DFT results

We ran LDA on orthorhombic RbAlS2(110) surface (space group Ama2) (13.1 Å thin film) and found that its ionization energy is 5.48 eV.
When the (001) surface of GeSi2 (space group Pmna) (8.3 Å film, hydrogen-capped) is calculated with PBEsol, the ionization energy is 4.78 eV.